Calculated properties

F7LiO5V4 in P1, no. 1 | r²SCAN+U (remark: without scattering by spins) | κL along a at 300 K (BTE, r2SCAN+U) 4.17 W/mK | lattice contribution to the thermal conductivity along b at 300 K (Peierls–Boltzmann equation, r2SCAN with a Hubbard U correction) 4.88 W/mK | c-axis lattice thermal conductivity at 300 K from the Boltzmann transport equation with r2SCAN+U 3.91 W/mK | largest principal value of the r2SCAN+U BTE lattice thermal conductivity tensor at 300 K 4.98 W/mK | average κL at 300 K without isotope scattering (r2SCAN+U, phonon BTE) 4.31 W/mK